First-principles data

With r2SCAN meta-GGA, we obtain for Sc$_{5}$Ru$_{2}$ (No. 15) a nearest neighbours (Sc–Ru) of 2.56 Å.